First-principles data

S_Mo in MoSi₂(110) (tetragonal, Mo/Si termination, site depth 4.6 Å) (relaxed S position: off-site) was studied in RPBE on rescaled rev-vdW-DF2 geometries (remark: the same calculation in rev-vdW-DF2 missed its lab check on pure metals), where its substitution energy (S taken from gaseous H2S minus H2, Mo returned to solid Mo) equals 5.29 eV.
Within r2SCAN, amorphous Ru₃₇Ta₃₇N₂₆ with one Ta atom replaced by Ga (averaged over the different sites) (remark: not checked against measurements; a learned potential made the glass; only 2 sites gave a value) is found to have a substitution energy (against bulk Ga and bulk Ta) of 1.58 eV.
Within rev-vdW-DF2, the N-terminated (10-11) surface of epsilon-phase TaN containing one Ti-on-Ta point defect at a depth of 0.9 Å (remark: this method missed its lab check on pure metals) is found to have a substitution energy (Ti taken from solid Ti, Ta returned to solid Ta) of -0.79 eV and a segregation energy (from the like site 3.3 Å deep, negative if this site is favored) of -0.07 eV.
Ir in place of one Ru atom 0.3 Å below the Ru(10-11) surface was studied in r²SCAN+rVV10 on rescaled rev-vdW-DF2 geometries (remark: the same calculation in rev-vdW-DF2 missed its lab check on pure metals), where its substitution energy (Ir taken from solid Ir, Ru returned to solid Ru) equals -0.44 eV and its segregation energy (from the like site 4.4 Å deep, negative if this site is favored) equals -0.20 eV.
Zn on Ru's site in amorphous Ru70Ta30 (mean over sites) was studied in RPBE on r²SCAN geometries (remark: not checked against measurements; a learned potential made the glass), where its substitution energy (against bulk Zn and bulk Ru) equals 0.18 eV.
Within r²SCAN+rVV10 on rescaled rev-vdW-DF2 geometries, substitutional Sc at the Co site 0.1 Å below the Co/Si-terminated CoSi(100) surface (relaxed Sc position: off-site) (remark: the same calculation in rev-vdW-DF2 missed its lab check on pure metals; the slab may have a lower magnetic state; the clean slab may be magnetic) is found to have a substitution energy (Sc taken from solid Sc, Co returned to ferromagnetic solid Co) of -0.61 eV.
Within r²SCAN+rVV10 on rescaled rev-vdW-DF2 geometries, the As_Ni defect at a site 3.4 Å under the (100) surface of ferromagnetically ordered Ni (remark: the same calculation in rev-vdW-DF2 missed its lab check on pure metals) is found to have a substitution energy (As taken from gaseous AsH3 minus 3/2 H2, Ni returned to ferromagnetic solid Ni) of -1.05 eV and a segregation energy (from the like site 5.2 Å deep, negative if this site is favored) of 0.03 eV.
amorphous Ta₅₀N₃₂O₁₈ with one Ta atom replaced by Hf (averaged over the different sites) was studied in r2SCAN (remark: not checked against measurements; a learned potential made the glass), where its substitution energy (against bulk Hf and bulk Ta) equals -0.72 eV.